{"compound": "TaNbHf3Mn", "space_group": "R3m, rhombohedral", "method": "MACE-MPA-0 (machine-learned potential)", "ΔEf [eV atom⁻¹]": 0.19}
{"compound": "LaVTe4", "space_group": "P2/m", "method": "PET-OMat-S (machine-learned potential)", "remark": "doubtful: it includes the strain energy of another functional's geometry", "ΔEf [eV atom⁻¹]": -0.63}
{"compound": "CoPtAl2", "space_group": "Imm2, orthorhombic", "method": "MACE-MPA-0 (machine-learned potential)", "ΔEf [eV atom⁻¹]": -0.76}
{"compound": "HfZr2TiN4", "space_group": "Cmme", "method": "optB88-vdW", "remark": "doubtful: it includes the strain energy of another functional's geometry", "ΔEf [eV atom⁻¹]": -1.94}
{"compound": "GaBO2Se", "space_group": "Ima2", "method": "DFT (PBEsol)", "ΔEf [eV atom⁻¹]": -1.50}
{"compound": "MnGe2Cr2O6", "space_group": "Pnnm, orthorhombic", "method": "PBE+U", "ΔEf [eV atom⁻¹]": -1.77}
{"compound": "BaSr2Ti3O9", "space_group": "P-3m1, trigonal", "method": "DFT (PBE)", "ΔEf [eV atom⁻¹]": -3.13}
{"compound": "TiNb7N8", "space_group": "P2/m, monoclinic", "method": "DFT (PBEsol)", "ΔEf [eV atom⁻¹]": -1.31}
{"compound": "LuCr4Al8", "space_group": "I4/mmm, tetragonal", "method": "DFT (PBE)", "ΔEf [eV atom⁻¹]": -0.21}
{"compound": "HfNb3N4", "space_group": "R-3m", "method": "vdW-DF-cx", "remark": "doubtful: it includes the strain energy of another functional's geometry", "ΔEf [eV atom⁻¹]": -1.60}
{"compound": "Si3P4", "space_group": "P31c, trigonal", "method": "RPBE+D3", "remark": "doubtful: it includes the strain energy of another functional's geometry", "ΔEf [eV atom⁻¹]": -0.01}
{"compound": "Sc2InN3", "space_group": "C2/m", "system": "C2/m order with 50% unlike pairs", "method": "LAK", "remark": "doubtful: it includes the strain energy of another functional's geometry", "ΔEf [eV atom⁻¹]": -1.35}
{"compound": "CsGaOS", "space_group": "Pmm2, orthorhombic", "method": "DFT (PBE)", "ΔEf [eV atom⁻¹]": -1.11}
{"compound": "PbSbO3", "space_group": "Fm-3m, cubic", "method": "MACE-MPA-0 (machine-learned potential)", "remark": "doubtful", "ΔEf [eV atom⁻¹]": -1.30}
{"compound": "LaBiGa2O6", "space_group": "R3, rhombohedral", "method": "SevenNet-0+D3(BJ) (machine-learned potential)", "ΔEf [eV atom⁻¹]": -2.21}
{"compound": "ordered Mg0.5Zn0.5Se", "space_group": "Pmn2_1, orthorhombic", "method": "WC", "ΔEf [eV atom⁻¹]": -0.93}
{"compound": "NbSnS2Se2", "system": "sheet", "method": "DFT-LDA", "ΔEf [eV atom⁻¹]": -0.60}
{"compound": "Sr2CoTeO6", "space_group": "I4/m, tetragonal", "method": "DFT (PBEsol)", "ΔEf [eV atom⁻¹]": -1.95}
{"compound": "WMoO5", "space_group": "I4mm, tetragonal", "method": "DFT (PBEsol)", "remark": "doubtful: it includes the strain energy of another functional's geometry", "ΔEf [eV atom⁻¹]": -1.90}
{"compound": "mattagamite (CoTe2)", "method": "LAK", "remark": "doubtful: it includes the strain energy of another functional's geometry", "ΔEf [eV atom⁻¹]": 0.08, "measured": "formation enthalpy = -19.5 kcal/mol (measured at 603-723 K, corrected to 298 K with estimated heat capacity change, emf cell)"}
{"compound": "TaNbCN", "space_group": "R3m, rhombohedral", "method": "DFT (PBEsol)", "ΔEf [eV atom⁻¹]": -0.95}
{"compound": "NbGa2", "space_group": "P6/mmm, hexagonal", "method": "DFT (PBEsol)", "ΔEf [eV atom⁻¹]": -0.17}
{"compound": "KScTi2O6", "space_group": "Amm2, orthorhombic", "method": "DFT (PBEsol)", "remark": "doubtful: it includes the strain energy of another functional's geometry", "ΔEf [eV atom⁻¹]": -2.95}
{"compound": "YIn3N4", "space_group": "Pm-3m, cubic", "method": "DFT-LDA", "remark": "doubtful", "ΔEf [eV atom⁻¹]": -0.47}
{"compound": "LiNi2AlO4", "space_group": "P4/nmm", "method": "PBE+U", "ΔEf [eV atom⁻¹]": -1.78}
{"compound": "cubic CaTiO3", "space_group": "Pm-3m, cubic", "method": "r2SCAN meta-GGA", "remark": "doubtful: it includes the strain energy of another functional's geometry", "ΔEf [eV atom⁻¹]": -3.43, "measured": "CaTiO3 (β): formation enthalpy = -1660.6 kJ/mol (298 K)"}
{"compound": "CdSnO2", "space_group": "P4/nmm, tetragonal", "method": "MACE-MPA-0 (machine-learned potential)", "remark": "doubtful: it includes the strain energy of another functional's geometry", "ΔEf [eV atom⁻¹]": -1.13}
{"compound": "TlYTe2", "space_group": "I4/mcm, tetragonal", "method": "PET-OMAD-S (machine-learned potential)", "ΔEf [eV atom⁻¹]": -0.83}
{"compound": "TiSi2O6", "space_group": "C2, monoclinic", "method": "DFT (PBE)", "ΔEf [eV atom⁻¹]": -2.79}
{"compound": "NaCl-type MoN", "method": "PBE+SOC", "remark": "doubtful: it includes the strain energy of another functional's geometry", "ΔEf [eV atom⁻¹]": -0.02, "measured": "MoN (phase not stated): formation enthalpy = -70 kJ/mol"}
{"compound": "BaHfO2S", "space_group": "P4mm, tetragonal", "method": "revPBE", "remark": "doubtful: it includes the strain energy of another functional's geometry", "ΔEf [eV atom⁻¹]": -2.81}
{"compound": "Zn2SeTe", "space_group": "R-3m", "method": "PET-MAD-S 1.6 (machine-learned potential)", "ΔEf [eV atom⁻¹]": -0.38}